First-principles data

[DD-r2SCAN] monoclinic HfO2 (P21/c), P on O's site, on the O site with 3 Hf neighbours at a mean 2.08 Å, net spin 1 μB at charge 0 and 0 μB at charge -1 (remark: one charge is never the lowest (negative U); such values missed their lab check): Franck–Condon relaxation energy in charge state 0 after a vertical transition from charge state -1 = 0.95 eV, Huang–Rhys factor in charge state 0, starting from the geometry of charge state -1 = 23, effective phonon energy at charge 0, 0/-1 configuration coordinate = 34 meV, Franck–Condon relaxation energy in charge state -1 after a vertical transition from charge state 0 = 0.99 eV, Huang–Rhys factor in charge state -1, starting from the geometry of charge state 0 = 23, effective phonon energy at charge -1, 0/-1 configuration coordinate = 36 meV
[HISS] alpha-quartz silica, Os_Si, net spin 3 μB at charge -1 and 2 μB at charge -2, in a metastable form at charge -2 (remark: such values missed their lab check): Franck–Condon relaxation energy in charge state -1 after a vertical transition from charge state -2 = 1.14 eV, Huang–Rhys factor in charge state -1, starting from the geometry of charge state -2 = 25, effective phonon energy at charge -1, -1/-2 configuration coordinate = 36 meV, Franck–Condon relaxation energy in charge state -2 after a vertical transition from charge state -1 = 1.05 eV, Huang–Rhys factor in charge state -2, starting from the geometry of charge state -1 = 23, effective phonon energy at charge -2, -1/-2 configuration coordinate = 35 meV
[DFT (r2SCAN)] gallium arsenide, V_Ga, net spin 2 μB at charge -1 and 1 μB at charge -2 (remark: such values missed their lab check): Franck–Condon relaxation energy in charge state -1 after a vertical transition from charge state -2 = 0.08 eV, Huang–Rhys factor in charge state -1, starting from the geometry of charge state -2 = 6.6, effective phonon energy at charge -1, -1/-2 configuration coordinate = 11 meV, Franck–Condon relaxation energy in charge state -2 after a vertical transition from charge state -1 = 0.10 eV, Huang–Rhys factor in charge state -2, starting from the geometry of charge state -1 = 7.1, effective phonon energy at charge -2, -1/-2 configuration coordinate = 13 meV
[hybrid DFT (HSE06)] zinc-blende SiGe (F-43m), F_i, an ordered alloy, net spin 0 μB at charge +1 and 1 μB at charge 0 (remark: the same atoms are lower as another defect; one charge is never the lowest (negative U); from an extrapolated curve; such values missed their lab check): Franck–Condon relaxation energy in charge state 0 after a vertical transition from charge state +1 = 0.21 eV, Huang–Rhys factor in charge state 0, starting from the geometry of charge state +1 = 14
[DD-r2SCAN] β-Ga2O3 (C2/m), vacancy of Ga, on the Ga site with 4 O neighbours at a mean 1.84 Å, net spin 2 μB at charge +1 and 1 μB at charge 0 (remark: the same atoms are lower as another defect; one charge is never the lowest (negative U); such values missed their lab check): Franck–Condon relaxation energy in charge state +1 after a vertical transition from charge state 0 = 1.42 eV, Huang–Rhys factor in charge state +1, starting from the geometry of charge state 0 = 40, effective phonon energy at charge +1, +1/0 configuration coordinate = 31 meV, Franck–Condon relaxation energy in charge state 0 after a vertical transition from charge state +1 = 1.45 eV, Huang–Rhys factor in charge state 0, starting from the geometry of charge state +1 = 40, effective phonon energy at charge 0, +1/0 configuration coordinate = 32 meV
[HISS] beta-silicon nitride, Sb_Si, net spin 0 μB at charge +1 and 1 μB at charge 0 (remark: one charge is never the lowest (negative U); such values missed their lab check): Franck–Condon relaxation energy in charge state +1 after a vertical transition from charge state 0 = 1.43 eV, Huang–Rhys factor in charge state +1, starting from the geometry of charge state 0 = 31, effective phonon energy at charge +1, +1/0 configuration coordinate = 41 meV, Franck–Condon relaxation energy in charge state 0 after a vertical transition from charge state +1 = 1.34 eV, Huang–Rhys factor in charge state 0, starting from the geometry of charge state +1 = 29, effective phonon energy at charge 0, +1/0 configuration coordinate = 42 meV
[DFT (r2SCAN)] alpha-alumina, Co_i, net spin 0 μB at charge -1 and 1 μB at charge -2 (remark: a lower electronic state was found; one charge would lose its carrier to a band; from an extrapolated curve; such values missed their lab check): Franck–Condon relaxation energy in charge state -2 after a vertical transition from charge state -1 = 2.25 eV
[hybrid DFT (HSE06)] silicon, nearest-neighbor V_Si–C_Si pair, net spin 1 μB at charge -1 and 0 μB at charge -2 (remark: the spin is unsure; such values missed their lab check): Franck–Condon relaxation energy in charge state -1 after a vertical transition from charge state -2 = 0.28 eV, Huang–Rhys factor in charge state -1, starting from the geometry of charge state -2 = 17, effective phonon energy at charge -1, -1/-2 configuration coordinate = 16 meV, Franck–Condon relaxation energy in charge state -2 after a vertical transition from charge state -1 = 0.29 eV, Huang–Rhys factor in charge state -2, starting from the geometry of charge state -1 = 17, effective phonon energy at charge -2, -1/-2 configuration coordinate = 17 meV